Computed values

- orthorhombic chromium copper carbide Cr<sub>2</sub>CuC (Pmmn, No. 59): PET-OMat-S (machine-learned potential) average volume per atom 10.8 Å³/atom
- monoclinic La<sub>5</sub>Ir<sub>2</sub> intermetallic (C2/c, No. 15), (001) slab, film 7.3 angstroms in thickness: r2SCAN meta-GGA density of electronic states g(E) within roughly 0.2 eV on either side of the Fermi level 1.005 states/eV per atom